DFT results

| compound | system | functional | remark | mean Ga nearest-neighbour bond length [Å] | off-site displacement of the gallium atom [Å] | avg. NN bond length of the replaced host atom (undoped) [Å] |
|---|---|---|---|---|---|---|
| Si (Fd-3m) doped with 0.463 at.% substitutional Ga (2.3×10²⁰ cm⁻³) | ordered doping, neutral -43m-symmetry centers, lattice parameters constrained to those of the undoped r2SCAN crystal | r2SCAN | not checked against measurements | 2.383 | 0.00 | 2.357 |